Computed values

r2SCAN gives Mg8Pt2Au (space group Immm) an imaginary dielectric function ε2 (interband only) at 0.5 eV of 139, an imaginary dielectric function ε2 (interband only) at 0.75 eV of 58, an imaginary dielectric function ε2 (interband only) at 1 eV of 35, an imaginary dielectric function ε2 (interband only) at 1.25 eV of 22, an imaginary dielectric function ε2 (interband only) at 1.5 eV of 14 and an imaginary dielectric function ε2 (interband only) at 2 eV of 8.8.
r2SCAN gives ThCoBN (space group P4/nmm, no. 129) a R at λ = 450 nm of 42 %, a R at λ = 550 nm of 41 %, a R at λ = 633 nm of 43 % and a R at λ = 650 nm of 44 %.
r2SCAN+rVV10 predicts that SrAg2PdCl6 (space group P1) has a m* of holes at 6° from the a-axis of 1.7 m_0, a hole mass 12° off the (010) normal of 5.6 m_0 and a valence-band hole effective mass at an angle of 15° to the reciprocal axis c* of 19 m_0.
r2SCAN+U gives Cs2NpBr2Cl4 (space group I4/mmm) a minimum Np–Cl interatomic distance of 2.61 angstrom, a minimum Np–Br interatomic distance of 2.78 angstrom and a minimum Cs–Cl interatomic distance of 3.85 angstrom.
r2SCAN predicts that Ti3Ni2Au3 (space group P-62m, no. 189) has a Fermi-level density of states g(EF) in the presence of SOC of 0.61 per eV per atom.
r2SCAN gives Sr2ScTaO6 (space group Fm-3m) a highest NQR transition frequency for O of 0.141 MHz.
r2SCAN gives SrCaPd2Zn (space group Imm2, no. 44) an elastic constant C11 of 109 GPa, an elastic constant C12 of 58.1 GPa, an elastic constant C13 of 38.5 GPa, an elastic constant C22 of 107 GPa, an elastic constant C23 of 32.7 GPa and an elastic constant C33 of 89.1 GPa.
r2SCAN gives Ba2NiPdIn4 (space group Amm2, no. 38) a mean atomic volume of 26.7 Å³/atom.
r2SCAN gives CeAsS (space group Pnma, no. 62) an average atomic basin volume of cerium from Bader analysis of 19.5 Å^3, an average atomic basin volume of arsenic from Bader analysis of 23.9 Å^3 and an average atomic basin volume of sulfur from Bader analysis of 25.7 Å^3.
r2SCAN gives AgInSn3 (space group C2/m) an EFG Vzz (Ag) of 1.34 ×10²¹ V/m², an asymmetry parameter of the electric field gradient at Ag of 0.53, an EFG Vzz (In) of 7.07 ×10²¹ V/m², an asymmetry parameter of the electric field gradient at In of 0.35, an In quadrupolar coupling magnitude of 132 MHz and a highest NQR transition frequency for In of 21.8 MHz.
r2SCAN+rVV10 gives CsLiMgPo2 (space group I-4m2) a minimum Li–Po interatomic distance of 2.90 angstrom, a minimum Mg–Po interatomic distance of 2.90 angstrom and a minimum Cs–Po interatomic distance of 4.04 angstrom.
r2SCAN gives Na2PO2N (space group Cmc21) an electron effective mass along the a axis of 0.46 m_0, an effective electron mass in the b direction of 0.50 m_0 and an electron mass parallel to the c-axis of 0.61 m_0.